Calculated properties

Ga on Hf's site near the interface of amorphous HfO2 on amorphous InGa3Zn2O8, 1.9 Å into the amorphous HfO2 from interface 1, at a site bonded to 6 O | HISS (remark: one site in one model; a metastable level in HSE06; involves a charge at which the stack's own anions bond to each other; not converged with the cell's size; the same calculation in HSE06 missed its lab check) | (+1/0) charge transition level above the a-InGa₃Zn₂O₈ VBM 2.79 eV
O-site N near the a-Al₂O₃/a-InGa₃Zn₂O₈ interface, d = 1.2 Å from interface 1 into a-Al₂O₃, first shell 2 Al / 1 Ga | HSE06 (remark: one site in one model; a metastable level; not converged with the cell's size; this method missed its lab check) | (+2/+1) charge transition level above the a-InGa₃Zn₂O₈ VBM 1.44 eV | thermodynamic transition level (+2/+1), energy below the conduction band minimum of amorphous InGa₃Zn₂O₈ 1.42 eV | (+2/+1) charge transition level above the a-Al₂O₃ VBM 1.16 eV | thermodynamic transition level (+2/+1), energy below the conduction band minimum of amorphous Al₂O₃ 4.28 eV